Computed values

Crystal & Symmetry & Method & ρ [g/cm^3] & Atomization energy per atom [eV/atom] & DOS at E$_F$ [per eV per atom] \\
\hline
Fe$_3$Sn & Pm$\bar{3}$m, #221 & r²SCAN & 8.49 & 4.22 & 0.392 \\